| Compound | Symmetry | Functional | Computed band gap [eV] |
|---|---|---|---|
| RbSr2Nb3O10 | P4/mbm | r2SCAN meta-GGA | 2.45 |